| Crystal | Case | Theory | Remark | Result |
|---|---|---|---|---|
| low-density a-InGaZnO4 (ρ = 5.53 g/cm³) | Ga atom (bonded to 4 O; 3.72 Å from the defect) at interstitial H (charge -1; as a hydroxyl; nearest metals Zn at 2.6 Å, In at 2.8 Å, Ga at 2.9 Å, Ga at 2.9 Å and In at 3.1 Å) | HSE06 on r2SCAN geometries | such values missed their lab check; a learned potential made the glass; it may ionize in a larger cell; metals trap two of the electrons, and in HSE06 such forms are almost never as stable as charge +1; the sign means little, as η is near 1 | C_Q(⁷¹Ga) -18.2 MHz |
| amorphous In-Ga-Zn oxide (In:Ga:Zn = 1:3:6) | Ga atom (neighbours O at 1.84, 1.86 and 1.90 Å; H at 1.53 Å; nearest metal Zn at 2.99 Å; 1.53 Å from the defect) at an O vacancy holding two H (charge 0; as two H on metals; the missing O was bonded to 1 In, 1 Ga and 1 Zn; nearest metals Ga at 2.2 Å, Zn at 2.2 Å, In at 2.3 Å, Zn at 3.3 Å and Zn at 3.5 Å) | r2SCAN meta-GGA | such values missed their lab check; a learned potential made the glass | C_Q(⁷¹Ga) -29.3 MHz; asymmetry parameter η of the electric field gradient tensor 0.38 |
| amorphous ternary oxide containing gallium and zinc in a mole ratio of 5 to 1 | Ga atom (bonded to 5 O at 1.84 to 2.08 Å), sample 2, generated by quenching, no defect introduced | r2SCAN with semicore states | such values missed their lab check; a learned potential made the glass | C_Q(⁷¹Ga) -25.9 MHz |
| non-crystalline Ga2O3 | Ga atom (bonded to 4 O; 3.25 Å from the defect) at an O vacancy holding one H (charge -1; as H on metal; the missing O was bonded to 3 Ga; nearest metals Ga at 1.3 Å, Ga at 1.8 Å, Ga at 2.5 Å, Ga at 3.0 Å and Ga at 3.1 Å) | LAK on r2SCAN geometries | such values missed their lab check; a learned potential made the glass; metals trap two of the electrons, and in HSE06 such forms are almost never as stable as charge +1 | C_Q(⁷¹Ga) -6.8 MHz |
| amorphous Ga-Zn oxide (Ga:Zn = 1:2) | Ga atom (bonded to 4 O at 1.82 to 1.92 Å), defect-free, quenched sample 1 | r2SCAN with semicore states | such values missed their lab check; a learned potential made the glass | C_Q(⁷¹Ga) 17.6 MHz |
| a-InGaZnO (In:Ga:Zn = 5:1:3) | Ga atom (bonded to 4 O at 1.84 to 1.90 Å), sample 4, generated by quenching, no defect introduced | r2SCAN meta-GGA | such values missed their lab check; a learned potential made the glass | C_Q(⁷¹Ga) -8.3 MHz; asymmetry parameter η of the electric field gradient tensor 0.43 |
| amorphous In-Ga-Zn oxide (In:Ga:Zn = 3:1:2) | Ga atom (bonded to 4 O; 3.77 Å from the defect) at an O vacancy holding one H (charge +1; as H on metal; the missing O was bonded to 3 In; nearest metals In at 2.1 Å, In at 2.2 Å, In at 2.6 Å, Zn at 3.3 Å and Zn at 3.5 Å) | LAK on r2SCAN geometries | such values missed their lab check; a learned potential made the glass | C_Q(⁷¹Ga) 24.4 MHz |
| a-InGaZnO (In:Ga:Zn = 1:3:2) | Ga atom (bonded to 5 O; 3.93 Å from the defect) at an O vacancy holding one H (charge +1; as H on metal; the missing O was bonded to 1 Ga and 3 Zn; nearest metals Ga at 1.7 Å, Zn at 2.1 Å, Zn at 2.1 Å, Zn at 2.3 Å and Ga at 3.0 Å) | LAK on r2SCAN geometries | such values missed their lab check; a learned potential made the glass | C_Q(⁷¹Ga) 33.5 MHz |
| a-InGaZnO (In:Ga:Zn = 2:2:1) | Ga atom (bonded to 6 O; 2.42 Å from the defect) at interstitial H (charge -1; as a hydroxyl; nearest metals Ga at 2.4 Å, In at 2.4 Å, Zn at 2.5 Å, Zn at 2.7 Å and In at 3.1 Å) | LAK on r2SCAN geometries | such values missed their lab check; a learned potential made the glass; metals trap two of the electrons, and in HSE06 such forms are almost never as stable as charge +1; includes a lasting rearrangement of the glass | C_Q(⁷¹Ga) 9.1 MHz |
| a-InGaZnO (In:Ga:Zn = 3:1:1) | Ga atom (bonded to 4 O; 3.40 Å from the defect) at an O vacancy (charge 0; the missing O was bonded to 3 In and 1 Ga; nearest metals In at 2.1 Å, In at 2.1 Å, Ga at 2.2 Å, In at 2.4 Å and In at 2.6 Å) | r2SCAN meta-GGA | such values missed their lab check; a learned potential made the glass; it may ionize in a larger cell | C_Q(⁷¹Ga) 34.6 MHz; asymmetry parameter η of the electric field gradient tensor 0.41 |
| amorphous In-Ga-Zn oxide (In:Ga:Zn = 1:4:1) | Ga atom (bonded to 4 O at 1.83 to 1.87 Å) (the 3rd highest in coupling of 4 such), defect-free, quenched sample 1 | HSE06 on r2SCAN geometries | such values missed their lab check; a learned potential made the glass | C_Q(⁷¹Ga) -11.6 MHz |
| amorphous ternary oxide containing indium and gallium in a mole ratio of 2 to 1 | Ga atom (bonded to 4 O at 1.83 to 1.85 Å), sample 1, generated by quenching, no defect introduced | LAK on r2SCAN geometries | such values missed their lab check; a learned potential made the glass | C_Q(⁷¹Ga) -9.2 MHz |
| amorphous ternary oxide containing indium and gallium in a mole ratio of 1 to 5 | Ga atom (bonded to 4 O; 3.69 Å from the defect) at interstitial H (charge +1; as a hydroxyl; nearest metals Ga at 2.3 Å, Ga at 2.6 Å, Ga at 2.6 Å, Ga at 2.7 Å and Ga at 2.9 Å) | HSE06 on r2SCAN geometries | such values missed their lab check; a learned potential made the glass; the sign means little, as η is near 1 | C_Q(⁷¹Ga) -13.6 MHz |
| a-InGaZnO (In:Ga:Zn = 2:3:1) | Ga atom (bonded to 4 O; to 5 O without the defect; 2.44 Å from the defect) at an O vacancy holding one H (charge +1; as H on metal; the missing O was bonded to 1 In and 2 Ga; nearest metals Ga at 2.0 Å, In at 2.0 Å, Ga at 2.4 Å, Ga at 3.5 Å and Zn at 3.5 Å) | LAK on r2SCAN geometries | such values missed their lab check; a learned potential made the glass; the sign means little, as η is near 1 | C_Q(⁷¹Ga) 13.5 MHz |
| a-InGaZnO (In:Ga:Zn = 2:1:1) | Ga atom (bonded to 4 O at 1.85 to 1.88 Å), sample 2, generated by quenching, no defect introduced | r2SCAN with semicore states | such values missed their lab check; a learned potential made the glass | C_Q(⁷¹Ga) 6.8 MHz |
| amorphous In-Ga-Zn oxide (In:Ga:Zn = 1:1:2) | Ga atom (bonded to 4 O; 1.94 Å from the defect) at an O vacancy (charge +2; the missing O was bonded to 2 Ga and 1 Zn; nearest metals Ga at 1.7 Å, Zn at 1.9 Å, Ga at 1.9 Å, Zn at 3.3 Å and In at 3.3 Å) | LAK on r2SCAN geometries | such values missed their lab check; a learned potential made the glass; the structure isn't a minimum in HSE06; includes a lasting rearrangement of the glass | C_Q(⁷¹Ga) 12.4 MHz |